Computed values

PET-OMat-S (machine-learned potential) predicts that FeSi-type GeRu (+1% uniaxial strain along [111]) (remark: without LO-TO splitting) has a top zone-centre optical mode of 287 1/cm.

r²SCAN gives GeNd2Ni2Si in P-6m2 a cell volume per atom of 20 A^3/atom.